DFT results

- In2TiO5 in Pnma, (101) surface, ending in TiO2 over InO: DFT-r2SCAN surface energy 0.93 J/m²
- Ge1 Rh2 Si1 Y1 (103) in I4mm, Rh-terminated, with Si beneath: DFT-r2SCAN work function 4.28 eV
- Fe1 Ga1 Nd3 Se7 (11-20) in P6<sub>3</sub>, Nd-terminated, with Nd and Se beneath, from the bulk band edges: DFT-HSE06 (remark: 4f levels left out) ionization potential 4.53 eV
- Cl1 O2 U1 in Cmcm: r²SCAN+rVV10 layer electron affinity 5.82 eV, layer thickness between outermost nuclei 7.20 Å, layer spacing in the crystal 9.39 Å, shortest contact between layers 3.61 Å